First-principles data

Task: estimate the GGA-PBEsol result for ordered Ba₀.₅Sr₀.₅C₂ (space group Cm, #8) (m/n superlattice, m = 1, n = 1).
Answer: formation energy per atom 0.12 eV atom⁻¹

Task: estimate the rev-vdW-DF2 result for α-IrV (space group Cmmm, #65) (remark: doubtful: it includes the strain energy of another functional's geometry).
Answer: formation energy per atom -0.53 eV atom⁻¹

Task: estimate the MS2 result for antiperovskite Lu3AlC (space group Pm-3m) (remark: doubtful: it includes the strain energy of another functional's geometry).
Answer: formation energy per atom -0.49 eV atom⁻¹

Task: estimate the SevenNet-0 (machine-learned potential) result for AgCuGaRuSc₄ (space group R3m, #160) (m/n superlattice, m = 1, n = 1).
Answer: formation energy per atom -0.50 eV atom⁻¹

Task: estimate the r²SCAN result for CoPt₄Rh (space group Cmmm, #65) (m/n superlattice, m = 1, n = 1).
Answer: formation energy per atom -0.10 eV atom⁻¹

Q: What does MACE-MPA-0 (machine-learned potential) give for Li2AgAuP4 (space group P1) (1 + 1 superlattice)?
A: The formation energy per atom is -0.28 eV atom⁻¹.

Q: What does PET-OMat-S (machine-learned potential) give for LuScNAs (space group P21/m) (2 + 2 superlattice)?
A: The formation energy per atom is -1.44 eV atom⁻¹.

Task: estimate the SevenNet-0 (machine-learned potential) result for ordered PbSe₀.₅S₀.₅ (space group R3̄m, #166) (m/n superlattice, m = 1, n = 1).
Answer: formation energy per atom -0.56 eV atom⁻¹